First-principles data

| formula | system | theory | remark | lower limit of log10 of the uptake rate on bare Si over that on HfO2 (500 °C) | lower limit of log10 of the uptake rate on bare Si over that on HfO2 (600 °C) | upper limit of log10 of the uptake rate on bare Si over that on HfO2 (500 °C) | upper limit of log10 of the uptake rate on bare Si over that on HfO2 (600 °C) |
|---|---|---|---|---|---|---|---|
| bare Si(100), with buckled dimers (p(2×2)) versus amorphous HfO2 with 6.7 OH per nm² | initial uptake of B2H6 with no inhibitor, precursor at 10 Pa | transition-state theory on r2SCAN+rVV10 (no better than guessing on published processes) | this method missed its lab check on sticking probabilities; first steps on ideal surfaces, not a film's selectivity; one patch of a glass that a learned potential made; the limits are for a further step that takes 1 s or no time; this approach missed its lab check on selectivity; uptake on HfO2 may be too low; uptake on bare Si may be too low | 1.7 | 0.2 | 3.9 | 3.5 |